First-principles data

Within LAK on r2SCAN geometries, an O atom (bonded to 1 Ga and 3 Zn; 2.66 Å from the defect) at an O vacancy (charge 0; the missing O was bonded to 2 In and 2 Zn; nearest metals In at 1.4 Å, Zn at 1.8 Å, In at 2.4 Å, Zn at 2.8 Å and In at 3.8 Å) in amorphous InGaZnO4 (remark: such values missed their lab check; a learned potential made the glass) is found to have a quadrupole coupling C_Q of ¹⁷O of -2.66 MHz.